Within r²SCAN+rVV10, P2O5(100) (Pnma) on CdO(100) (Fm-3m) is found to have a work per unit area to separate the interface into two free surfaces of 0.215 J m⁻², a minimum interfacial distance of 2.56 Å and an interfacial dipole energy of -0.268 eV.

PbSn0.25Hf0.75O3/LaY0.75Al0.25O3, pseudomorphic on LaScO3(001) was studied in a dielectric-dependent hybrid + spin-orbit coupling, where its valence-band edge of the first layer above that of the second layer equals 0.309 eV, its computed band gap of the first layer equals 3.54 eV and its computed band gap of the second layer equals 6.65 eV.

the Pt host with Au solute at T = 600 K was studied in r²SCAN, where its E_seg,min equals -0.383 eV and its solute-induced volume change ΔV per solute atom equals 1.98 Å³.

Within a dielectric-dependent hybrid + spin-orbit coupling, β-Al0.25In0.25Ga1.5O3/β-In0.25Ga1.75O3 on β-Ga2O3(−201) (remark: this method failed a lab check: barrier for holes) is found to have a valence-band edge of the first layer above that of the second layer of -0.0255 eV.

Within r²SCAN+rVV10, SnY2 (space group Pnma, no. 62) (partner: Mg(0001), face: (2 1 0)) is found to have a DFT (r2SCAN+rVV10) work of adhesion to the magnesium (0001) surface of 1.49 J m⁻².

Within r²SCAN+rVV10 with HSE06 band edges, PrCuS2(001) (P2_1/c) deposited on CuInS2(101) (I-42d) (remark: 4f levels left out) is found to have a valence-band edge of the film above that of the substrate of -0.0131 eV and a conduction-band edge of the film above that of the substrate of 0.856 eV.

Within r²SCAN+rVV10, NbSi2(10-10) (P6_222) on CoAl(110) (Pm-3m), fit 2 is found to have a work per unit area to separate the interface into two free surfaces of 3.43 J m⁻², a minimum interfacial distance of 2.19 Å and a work function of the film minus that of the substrate of -0.435 eV.

Within r²SCAN+rVV10 with HSE06 band edges, monolayer MoSe2 on CoSi2(111) (remark: this method failed a lab check: a barrier's change between two contacts, against spectra) is found to have a Φ_Bn of 1.17 eV and a Φ_Bp of 0.633 eV.

RuTe2(100) (Pa-3) deposited on BaAgP(10-10) (P6_3/mmc) was studied in r²SCAN+rVV10 with HSE06 band edges, where its valence-band edge of the film above that of the substrate equals -0.953 eV and its conduction-band edge of the film above that of the substrate equals -0.987 eV.

Within r²SCAN+rVV10, Ir(111) on Ga2O3(0001) (corundum structure) is found to have an interlayer distance at the interface of 2.18 Å.

Pt(111) (Fm-3m) on V3Ge(100) (Pm-3n), fit 2 was studied in r²SCAN+rVV10, where its work per unit area to separate the interface into two free surfaces equals 5.18 J m⁻², its minimum interfacial distance equals 2.38 Å and its work function of the film minus that of the substrate equals 2.10 eV.

CdS(10-10) (P6_3mc) on LaSb5O12(10-11) (R-3m) was studied in r²SCAN+rVV10, where its work per unit area to separate the interface into two free surfaces equals 0.639 J m⁻², its minimum interfacial distance equals 1.64 Å and its interfacial dipole energy equals -0.210 eV.

Within r²SCAN, a-HfSiO4 with a Hf3Al overlayer (remark: a learned potential made the glass) is found to have a work function of the separated electrode of 3.48 eV and a W_sep (unrelaxed) of 2.48 J m⁻².

Within r²SCAN, a (110)-oriented surface of chalcopyrite AgAlTe2 is found to have an E_surf of 0.32 J m⁻².

InGaP2(001) (P-4m2) [zincblende (100)] deposited on Cu2CdSnS4(001) (I-42m) was studied in r²SCAN+rVV10 with HSE06 band edges, where its valence-band edge of the film above that of the substrate equals 0.962 eV and its conduction-band edge of the film above that of the substrate equals 1.67 eV.

Within r²SCAN+rVV10 with HSE06 band edges, I-43m Li3NbO4(100) on Fm-3m BaO(100) is found to have a valence-band edge of the film above that of the substrate of -1.23 eV and a conduction-band edge of the film above that of the substrate of 1.03 eV.